First-principles data

Calculations on O-adsorbed GaAs(110) (θ = 13.3 O/nm², initially adsorbate-free surface) (lateral cell area of 1.35 nm²) with r2SCAN+rVV10 (remark: a rebuilt layer, which a real surface needn't reach; from a provisional projection) yield a mean ICOHP of the O–Ga bonds of added O with 1 As and 1 Ga neighbors of -6.58 eV, an average O–Ga bond order (ICOBI) for added O coordinated to 1 As and 1 Ga of 0.70, a mean oxygen–arsenic ICOHP for newly added oxygen bonded to 1 arsenic and 1 gallium of -7.76 eV and a mean O–As BO from ICOBI for added O bound to 1 As and 1 Ga of 0.89.